According to TASK, V2MoO8 (space group Cmm2) (-0.75% uniaxial strain along [100]) has a calculated band gap of 1.5 eV. At the DD-RSH-CAM level, PbHgZn2Te2Se2 (space group P1) shows a calculated band gap of 1.4 eV. According to DFT (LDA), KSnP (space group P63mc) has a calculated band gap of 0.8 eV. At the PBEsol+DMFT level, C12H11Cl3CoN6 (space group P-1) (at 2 GPa) shows a calculated band gap of 2.4 eV. At the HSE06+D3(BJ) level, C2I4O2Pt2 (space group C2/c) (+1.6% biaxial strain in the (010) plane) shows a calculated band gap of 2.5 eV. According to DFT-HSE06, SnCd5Se5Te (space group P2/m) (at 3 GPa) has a calculated band gap of 0.0 eV. At the DFT-r2SCAN level, SrCu2GeS4 (space group I-42m) (on the lattice of CaCu2GeS4) shows a calculated band gap of 1.6 eV. In the lab, unstrained SrCu2GeS4 (trigonal) shows a band gap of 2.8 eV. At the DFT-HSE06 level, Ag3In2 (space group P-3m1) shows a calculated band gap of 0.0 eV. At the evGW0@PBEsol level, MgCd2Zn3Te6 (space group P3m1) shows a calculated band gap of 1.9 eV. According to MGGAC, ScBN2 (space group P3m1) has a calculated band gap of 2.4 eV. At the r2SCAN+rVV10 level, HfZr2TaSe8 (space group P2/m) (+2.4% uniaxial strain along [100]) shows a calculated band gap of 0.0 eV. At the DFT-HSE06 level, Cu4CdHgSn2Te8 (space group Amm2) shows a calculated band gap of 0.4 eV. At the DFT-PBEsol level, SrBa2YTe4 (space group P2/m) shows a calculated band gap of 0.0 eV. At the HISS level, C12H16NiO2Se8 (space group P-1) (on the lattice of C12H16NiO2S8) shows a calculated band gap of 0.8 eV. According to DFT-r2SCAN, Cu3In2Ag (space group Amm2) has a calculated band gap of 0.0 eV. At the DFT-PBEsol level, La2Pd4Al3Si (space group P-4m2) (+2.4% biaxial strain in the (100) plane, other dimensions held) shows a calculated band gap of 0.0 eV.